r2SCAN+rVV10 run on Pd2Te3 [R-3m] finished: shear elastic modulus = 28 GPa, elastic modulus (E) = 74 GPa